Simulation summary

formula, symmetry, system, functional, remark, result, experiment
C2NbSi, #186, -, TPSS, doubtful: it includes the strain energy of another functional's geometry, formation energy per atom 0.07 eV per atom, -
2H-silicon carbide, -, "+1.6% biaxial strain in the (10-10) plane, other dimensions held", PBE+D3, -, hole conductivity effective mass (directional harmonic mean) 0.660 m_e; E_strained − E_unstrained 9.124 meV atom⁻¹; avg. in-plane stress (+ = tension) 8.586 GPa, "unstrained SiC (α, P63mc): hole mass 1 m_e (weighted average)"